Computed values

We ran r2SCAN+rVV10 on a C atom (in C2H4O; bonded to H, O and C, and to C of the surface) of reacted MeCHO (turned into C3H7O (with CH3 from the slab, on Si)) on a-SiO₂ with CH₃ bonded to surface Si at 4.1 groups/nm² (0.69 nm⁻² coverage) (remark: one small patch, and a learned potential made the glass; other products may be lower) and found that its bond length d(C-H) is 1.09 angstrom, its bond length d(C-O) is 1.45 angstrom, its C–C bond length is 1.51 angstrom, its distance from C to the surface C atom it is bonded to is 1.52 angstrom and its vertical distance above the highest heavy atom of the adsorbate-free surface is -1.0 angstrom.
When an O atom (of a hydroxyl; neighbours Zn at 1.98 Å (which has 4 O), In at 2.28 Å (5 O); H at 0.987 Å; 0.99 Å from the defect) at interstitial H (charge +1; as a hydroxyl; nearest metals Zn at 2.3 Å, In at 2.7 Å, Zn at 2.7 Å, Zn at 2.8 Å and In at 2.8 Å) in amorphous indium zinc oxide with an atomic In:Zn ratio of 1:3 is calculated with DFT-r2SCAN (remark: such values missed their lab check; a learned potential made the glass), the oxygen-17 quadrupolar coupling C_Q is -4.86 MHz and the electric-field-gradient (EFG) asymmetry η is 0.31.
When InP (F-43m) with Ge on 3.12% of the P sites (6.1×10²⁰ cm⁻³) (periodic array of neutral dopants, at the undoped r2SCAN+rVV10 lattice, no spin-orbit coupling) is calculated with LAK on r2SCAN geometries (remark: not checked against measurements), the depth of the Fermi level below the VBM (pristine host, same hole density, compensating jellium) is 0.165 eV.
When interstitial Cu atom at a coherent twin interface on the (111) plane of InP (indium phosphide) [F4̄3m] (rotational twin, charge state +1) is calculated with r2SCAN (VASP) (remark: not checked against measurements; uncertain by about 0.005 eV from the potential step across the fault), the minimum segregation energy over sites in the planar fault, for the side of the polar fault on which the defect has the lower energy, negative if bound to the fault is -0.009 eV.